{"compound": "(101) surface of α-cristobalite SiO₂ with 4.9 Q³ silanols per nm²", "system": "reaction O-Zr(MeCp)2(OMe)* + NH3 → O-Zr(MeCp)2(NH2)* + MeOH (co-reactant's ligand exchange; following O-H* + Zr(MeCp)2Me(OMe) → O-Zr(MeCp)2(OMe)* + CH4; the grafted Zr is bonded to one O of the surface), calculated in a cell of 1.63 square nanometers", "method": "r2SCAN+rVV10", "length of the newly formed Zr–N bond in the product [Å]": 2.12, "length of the newly formed H–O bond in the product [Å]": 1.00}